Simulation summary

Calculations on NaAuSb (space group F-43m, #216) with r²SCAN yield a calculated band gap of 0.0 eV.